Simulation summary

Task: estimate the ωB97X-D3(BJ) result for the transition state of the gas-phase reaction RuCp2 + Si(OH)(NH2)3 → Ru(OSi(NH2)3)Cp + CpH (singlet path; second reactant: a molecular model of a silanol on nitride; surface modeled: silicon nitride) (remark: another of the model's groups binds in the highest saddle, which may lie too low).
Answer: magnitude of the imaginary wavenumber 1368 1/cm, ruthenium–nitrogen interatomic distance for the additional bond joining the reactants 2.18 Å, Ru–N Mayer BO (additional inter-reactant bond) 0.41 and Σq_Hirshfeld (atoms of reactant 1) 0.00 e

Q: What does r2SCAN+rVV10 give for hydroxylated rutile SnO2(110), with 4.7 terminal OH and 4.7 bridging OH per nm², after replacing 4.7 OH per nm² by Cl (surface unit cell of 1.29 nm²) (remark: from a provisional projection; sensitive to the slab's thickness)?
A: The ICOHP_avg,before of retained Sn–O back bonds for surface Sn that ends up bonded to 1 added Cl is -4.54 eV and the back-bond strength as mean ICOHP after modification, intact Sn–O bonds of surface Sn bonded to 1 added Cl is -4.47 eV.

Task: estimate the DLPNO-CCSD(T)/CBS//B3LYP-D4 plus ωB97M-V/SMD solvation with no outer waters result for the aqueous half-reaction [Pd(OH)6]²⁻ + 2 H⁺ + 2 e⁻ ⇌ [Pd(OH)4]²⁻ + 2 H2O (remark: the same calculation in ωB97M-V/SMD missed its lab check; the method's mean absolute error on like measurements is 0.29 V).
Answer: E° vs SHE 1.36 V

Q: What does ωB97X-D3(BJ) give for gaseous RuOI⁻ (quintet, anion of: iodooxoruthenium)?
A: The harmonic frequency 1 of 4 (lowest to highest) is 90 1/cm, the harmonic frequency 2 of 4 (lowest to highest) is 91 1/cm, the harmonic frequency 3 of 4 (lowest to highest) is 176 1/cm and the harmonic frequency 4 of 4 (lowest to highest) is 851 1/cm.

Task: estimate the rev-vdW-DF2 result for *CH2NH → *CH2N + *H on the Al/Ni-terminated NiAl(110) facet (remark: this method missed its lab check).
Answer: activation energy from the adsorbed reactant 0.97 eV and apparent activation barrier, referenced to the gas-phase reactant -0.21 eV

Q: What does r2SCAN+rVV10 give for acetic acid adsorbed on bare wurtzite ZnO(10-10) (coverage 0.75 per nm², reacted: split into C2H3O2 (on Zn) and H (on O), 1 O-H bond opened) (remark: not checked against measurements)?
A: The energy change on reactive adsorption of the gas-phase molecule (negative if exothermic) is -2.39 eV.

Q: What does DFT (r2SCAN) give for Rh-site Al at a CsCl-type RhAl asymmetrical GB (Σ75, (3 -4 0)/(2 -11 10), 52.2°) (areal antisite concentration of 1.5 nm⁻², lowest-energy geometry obtained) (remark: not checked against measurements; a lower structure may exist)?
A: The mean energy change per antisite atom on segregation from a substitutional site in bulk RhAl (negative if bound) is -2.70 eV.

Q: What does optB88-vdW//rev-vdW-DF2 give for Co(tmeda)Cl adsorbed on Co/Si-terminated CoSi(100) precovered with 16.6 Si per nm² (1.56 nm² cell, tmeda: tetramethylethylenediamine) (remark: the same calculation in rev-vdW-DF2 missed its lab check on clean surfaces; an adsorbed state may be short-lived; it binds differently on the clean surface)?
A: The shift in adsorption energy vs. the clean surface (positive if weaker) is 0.00 eV.

Q: What does r2SCAN on r2SCAN+rVV10 geometries give for an O atom (bonded to Mo, and to Zr of the surface) of intact adsorbed MoO2Cl2 on hydroxylated monoclinic ZrO2(-111), with 4.5 bridging OH per nm² (coverage 0.75 per nm²) (remark: a bond of the surface opens)?
A: The ground-state partial charge on O from Bader analysis is -0.96 e, the atoms-in-molecules (AIM) charge on O with the core vacancy present and its charge counted is -0.65 e and the core-hole-induced increase in the adsorbate's Bader electron count (overestimates CT) is 0.32.

Task: estimate the DFT (r2SCAN) result for L12 YPt3 [Pm-3m, #221] (r²SCAN geometry).
Answer: specific Sharvin conductance, (001) plane 0.663 ×10¹⁵ S/m², specific Sharvin conductance, (110) plane 0.685 ×10¹⁵ S/m² and specific Sharvin conductance, (111) plane 0.716 ×10¹⁵ S/m²

Q: What does CCSD(T)//ωB97X-D3(BJ) give for the gas-phase reaction MoOF4 + SiH(NH2)3 → MoH(O)F3 + SiF(NH2)3 (second reactant: a molecular model of a hydride on nitride; surface modeled: silicon nitride) (remark: not checked against measurements)?
A: The 298 K reaction enthalpy is -60.6 kJ mol⁻¹.

Task: estimate the rev-vdW-DF2 result for the (111) surface plane of RuAl (ruthenium monoaluminide) [Pm-3m, #221] (outer planes as cut: Al/Ru/Al/Ru at depths of 0.0/0.9/1.7/2.6 Å) (remark: not checked against measurements).
Answer: E_surf (at mid-range chemical potentials) 2.51 J/m2, E_surf (Al-poor limit) 2.62 J/m2 and E_surf (Al-rich limit) 2.41 J/m2

Q: What does r2SCAN + a Boltzmann size-effect model give for L21 Ru2NbAl ((110) single crystal, in-plane transport perpendicular to [1-10], fully diffuse surface scattering (p = 0)) (remark: not checked against measurements; its bulk resistivity comes from a calculation that missed its lab check; it has a gap in HSE06, so may be no metal)?
A: The square-wire resistivity at 295 K and 5 nm linewidth is 293 uOhm cm, the square-wire resistivity at 295 K and 10 nm linewidth is 177 uOhm cm and the square-wire resistivity at 295 K and 20 nm linewidth is 116 uOhm cm.

Task: estimate the rev-vdW-DF2 on r2SCAN+rVV10 geometries result for the reaction Si-O + HBr → Si-Br + H-O of one molecule with one Si-O bond in Si22C22O33H66 model of organosilicate glass (SiCOH) with a methyl-to-silicon ratio of 1 (a single typical 1.63 Å bond between the attacked Si (bound to 3 O, 1 C) and the leaving O (bound to 2 Si, bond angle 148°)) (remark: the same calculation in r2SCAN+rVV10 missed its lab check on reaction energies; the glass is a bond-switching model).
Answer: energy of the product minus that of the free molecule plus the empty glass 0.51 eV

Task: estimate the PBEsol + Boltzmann transport with a constant relaxation time result for YAuSi (yttrium gold silicide) [P6_3/mmc, #194] (r²SCAN geometry) (remark: the same calculation in r2SCAN missed its lab check on Hall coefficients for a constant mean free path; the mean Hall coefficient's sign depends on the scattering that is assumed).
Answer: initial slope dρ_H/dB of the ordinary Hall resistivity for B ∥ a at 295 K (negative if electron-like) 1.43 ×10⁻¹⁰ m³/C, RH (ordinary, B → 0, B ∥ c, T = 295 K, negative if electron-like) 17.0 ×10⁻¹⁰ m³/C and orientationally averaged weak-field ordinary Hall coefficient at 295 K 6.63 ×10⁻¹⁰ m³/C

Q: What does r2SCAN on r2SCAN+rVV10 geometries give for reacted RuO4 (split into O2Ru (on Ru) and 2 × O (on Ru)) on adsorbate-free Ru(0001) (surface coverage 0.99 nm⁻²) (remark: other products may be lower)?
A: The work function after adsorption is 5.55 eV.

Q: What does r2SCAN+rVV10 give for the band of the Mo-C stretch of C bonded to Mo and O (mixed with the skeletal bend at C bonded to Mo and O; the higher in wavenumber of 2 such; one mode per cell) at the reacting site after the step Mo(CO)6 → Mo(CO)5* + CO on α-cristobalite SiO2(101) surface with 4.9 single silanol groups per nm² (1.6 nm² supercell) (remark: the product may have lower forms)?
A: The average length of the stretching bonds is 1.960 Å, the Cartesian interatomic force constant along the bond is 13.5 eV/Å² and the contribution of the assigned motion to the band is 77 %.

Q: What does rev-vdW-DF2 give for BHCl2_ads on molybdenum (110) (remark: this method missed its lab check on binding energies)?
A: The harmonic Gibbs free energy of adsorption at 10 Pa and 200 °C is -1.12 eV, the harmonic Gibbs free energy of adsorption at 10 Pa and 300 °C is -0.86 eV and the harmonic Gibbs free energy of adsorption at 10 Pa and 400 °C is -0.60 eV.

Q: What does r2SCAN-D4//ωB97X-D3(BJ) give for the gas-phase dissociative ionization e⁻ + GaMe(nBu) → GaMe⁺ + nBu + 2 e⁻ (remark: not checked against measurements)?
A: The reaction threshold energy from thermochemistry at 0 K is 8.98 eV.

Task: estimate the DFT (PBEsol) result for a nickel interstitial defect (Ni(i)) in o-hafnium(IV) oxide [Pca2_1, #29] (in the energetically most favorable arrangement on its migration route) (remark: not checked against measurements).
Answer: defect relaxation volume in charge state +2 at EF = E_VBM 9.9 Å^3 and relaxation volume at charge +2, Fermi level at the bottom of the conduction band 13.5 Å^3

Task: estimate the ωB97M-V//ωB97X-D3(BJ) result for the gas-phase dissociation Mo(NtBu)Br2⁻ → MoBr2 + NtBu⁻ (remark: not checked against measurements; a ground state's spin is unsure).
Answer: dissociation energy (T = 0 K) 6.21 eV

Q: What does r2SCAN ΔSCF on r2SCAN+rVV10 geometries give for a C atom (bonded to H, 2 C and Zr; one of 5 alike) of intact adsorbed ZrCp(NMe2)3 on amorphous InGaZnO4 bearing 6.9 OH groups per square nanometer (surface coverage 0.86 nm⁻²) (remark: not checked against measurements; one small patch, and a learned potential made the glass; the surface is metastable, as it has a lower form; at best metastable, as a reacted form is lower)?
A: The core-level C 1s binding-energy shift (relative to C bonded to H, 2 C and Zr in gaseous ZrCp(NMe2)3) is 0.20 eV, the initial-state part of the C 1s shift (relative to C bonded to H, 2 C and Zr in gaseous ZrCp(NMe2)3) is 1.08 eV and the final-state (screening) part of the C 1s shift (relative to C bonded to H, 2 C and Zr in gaseous ZrCp(NMe2)3) is -0.88 eV.

Task: estimate the RPBE//r2SCAN+rVV10 result for bis(cyclopentadienyl)dimethylhafnium adsorbed on O-terminated TiN(111) with 1 ML O on the sites of the next N layer and H on 1/3 of the O atoms (0.93 nm² surface unit cell) (remark: not checked against measurements).
Answer: adsorption energy of the intact molecule, negative when bound 0.28 eV

Task: estimate the DFT (r2SCAN) result for tetragonal (P42/nmc) ZrO2 with Ti on 37.5% of the cation sites (stress-free, one quasi-random Zr20Ti12O64 cell) (remark: not checked against measurements; the tetragonal cell is distorted, and is tetragonal only on average).
Answer: one third of the trace of the optical dielectric tensor 5.52

Q: What does DFT (PBEsol) give for Pbcn-phase HfO2 with Ni substituting 3.12% of the cations, compensated by O vacancies at 1.56% of O sites (σ = 0, single SQS configuration, Hf31NiO63) (remark: not checked against measurements)?
A: The ΔE vs. Pca2_1 is 72.6 meV per formula unit.

Task: estimate the PBEsol on r2SCAN+rVV10 geometries result for perovskite-phase SrTiO3 with 1 aluminum and 1 tantalum co-substituted for titanium in every 4 formula units (lowest-energy config. found, stress = 0, SG P4/m, pseudocubic a ≤ b ≤ c) (remark: not checked against measurements).
Answer: avg. Al Born effective charge (BEC, aa component) 4.02 e, average Born dynamical charge of Al along b 4.02 e, mean Z*cc(Al) 3.88 e, avg. Ti Born effective charge (BEC, aa component) 6.15 e, average Born dynamical charge of Ti along b 6.15 e and mean Z*cc(Ti) 7.25 e

Task: estimate the rev-vdW-DF2 result for substitutional oxygen on the sulfur sublattice of an unsupported 2H-MoS2 monolayer at 4% tensile biaxial strain.
Answer: favoured charge state q for EF in the middle of the gap 0.00 e

Q: What does ωB97M-V//ωB97X-D3(BJ) give for the gas-phase dissociative ionization e⁻ + ScH(NHMe)2 → Sc(NHMe)2 + H⁺ + 2 e⁻ (remark: not checked against measurements)?
A: The reaction threshold energy from thermochemistry at 0 K is 16.70 eV.

Q: What does r2SCAN+rVV10 give for the reaction Zr-O + H2O → Zr-OH + H-O of one molecule with one Zr-O bond in amorphous ZrSiO4 (mean over 3 typical bonds) (remark: this method missed its lab check on reaction energies; a learned potential made the glass; the search is unsure in glasses with a metal; at some sites the attacked bond doesn't fully break; at some sites it includes a lasting rearrangement of the glass)?
A: The energy of the product minus that of the free molecule plus the empty glass is 0.52 eV.

Q: What does ωB97X-D3(BJ) give for gaseous GaBr3(py)⁻ (doublet, anion of: tribromo(pyridine)gallium)?
A: The vibrational zero-point energy is 2.469 eV.

Q: What does ωB97X-D3(BJ) give for gaseous SiHF2I⁺ (doublet, cation of: difluoroiodosilane)?
A: The ∠H–Si–I is 108 degrees.

Q: What does hybrid DFT (HSE06) give for a magnesium interstitial defect (Mg(i)) in rhombohedral yttrium oxide fluoride [R-3m, #166] (chemical potentials referenced to the elemental phases) (remark: a lower state may be missing; not checked against measurements)?
A: The midgap formation energy is 0.43 eV, the favored charge state for the Fermi level at the gap center is 2 e and the formation energy at the VBM for charge state +2 is -6.20 eV.